DFT results

formula & method & remark & 298 K reaction enthalpy [eV] \\
\hline
reaction Mo((CH3)3CN)2(N(CH3)2)2(g) + 3/4 NH3(g) → Mo(s) + 5/2 CH3C(CH3)NH(g) + 2 HN(CH3)2(g) + 1/4 CH3CN(g) & ωB97M-V with measured sublimation enthalpies & this method missed its lab check & 0.20 \\
the reaction Ru(EtCp)2(g) + 37/3 O3(g) → Ru(s) + 14 CO2(g) + 9 H2O(g) & CCSD(T) with measured sublimation enthalpies & - & -99.55 \\
the reaction Rh(C2H4)2Cp(g) + 10 O2(g) → Rh(s) + 9 CO2(g) + 9/2 H2(g) + 2 H2O(g) & ωB97M(2) with measured sublimation enthalpies & the same calculation in ωB97M-V missed its lab check & -43.03 \\